Calculated properties

compound; case; theory; remark; specific resistance added to the clean boundary's [fΩ m²]; specific resistance [fΩ m²]; mean electron reflection probability [%]; Landauer conductance per area [×10¹⁵ S/m²]
S at the symmetric (10-13)[1-210] tilt GB in Ru (hcp); solute in place of Ru, solute density per area 2.25 nm⁻²; r2SCAN + Landauer transport; "this method missed its lab check on pure metals' clean boundaries; the solute changed the boundary's structure; may not be converged"; 0.135; 0.453; 44.3; 0.9781
Ta substituting for Al at the (211) twin boundary in θ-CuAl2; 2.71 solute atoms per nm²; r2SCAN + Landauer transport; "this method missed its lab check on pure metals' clean boundaries; may include another fault beside the boundary; the solute changed the boundary's structure; may not be converged"; 0.317; 1.23; 53.9; 0.4379
Ni impurity at the fcc Rh Σ9 (221)[1-10] symmetric tilt GB; solute in place of Rh, solute density per area 1.15 nm⁻²; LDA + Landauer transport; "the same calculation in r2SCAN missed its lab check on pure metals' clean boundaries; what a magnetic solute adds depends strongly on the functional; the functionals differ on the solute's moment; may not be converged; its magnetic state is unsure"; 0.020; 0.427; 49.0; 1.147
Cu on the Ni site at the (101) twin boundary in MnP-type NiSi; number of solute atoms per unit GB area = 0.99 nm⁻²; PBEsol + Landauer transport; "the same calculation in r2SCAN missed its lab check on pure metals' clean boundaries; a lower structure may exist; may not be converged"; -0.33; 1.27; 44.6; 0.3500
F impurity at the fcc Ir Σ9 (114)[1-10] symmetric tilt GB; solute in place of Ir, solute density per area 0.8 nm⁻²; PBEsol + Landauer transport; "the same calculation in r2SCAN missed its lab check on pure metals' clean boundaries; a lower structure may exist; may not be converged"; 0.005; 0.548; 53.0; 0.9679
Mg at the Σ3 (110) twist grain boundary in bcc Mo; substituting for Mo, 4.75 solute atoms per nm²; PBEsol + Landauer transport; "the same calculation in r2SCAN missed its lab check on pure metals' clean boundaries; the solute hardly binds there; the solute's site lies off the boundary plane; may not be converged"; 0.405; 1.15; 57.9; 0.5048
Zn on the Ti sublattice at the (131) twin in C54 TiSi2; 2.74 solutes/nm², a < b < c setting; r2SCAN + Landauer transport; "this method missed its lab check on pure metals' clean boundaries; may not be converged"; 0.44; 2.38; 59.8; 0.2509
Ni impurity at the fcc Cu Σ9 (114)[1-10] symmetric tilt GB; solute in place of Cu, solute density per area 0.92 nm⁻²; PBEsol + Landauer transport; "the same calculation in r2SCAN missed its lab check on pure metals' clean boundaries; a lower structure may exist; the solute hardly binds there; the solute's site lies off the boundary plane; may not be converged"; 0.009; 0.127; 12.6; 0.9924
Cu in fcc Al (at the Σ3 (111)[1-10] coherent twin STGB); solute in place of Al, solute density per area 1.21 nm⁻²; PBEsol + Landauer transport; "the same calculation in r2SCAN missed its lab check on pure metals' clean boundaries; the solute hardly binds there; the solute's site lies off the boundary plane; the functionals differ widely on the added resistance; may not be converged"; -0.005; 0.126; 15.7; 1.241
Al at the Si site of the Σ3 (112) symmetric tilt grain boundary about [1-10] in fluorite CoSi2; number of solute atoms per unit GB area = 2.89 nm⁻²; PBEsol + Landauer transport; "the same calculation in r2SCAN missed its lab check on pure metals' clean boundaries; may not be converged"; 0.15; 1.75; 58.9; 0.3364
Σ7(321)[-111] symmetric tilt GB of CsCl-type NiAl with Mn replacing Ni; number of solute atoms per unit GB area = 3.26 nm⁻²; LDA + Landauer transport; "the same calculation in r2SCAN missed its lab check on pure metals' clean boundaries; the functionals differ widely on the added resistance; what a magnetic solute adds depends strongly on the functional; may not be converged"; 0.129; 0.823; 46.4; 0.5636
Mo at the Σ3 (112)[1-10] symmetric tilt grain boundary (coherent twin) in bcc W; substituting for W, 1.36 solute atoms per nm²; PBEsol + Landauer transport; "the same calculation in r2SCAN missed its lab check on pure metals' clean boundaries; may not be converged"; -0.001; 0.962; 47.0; 0.4885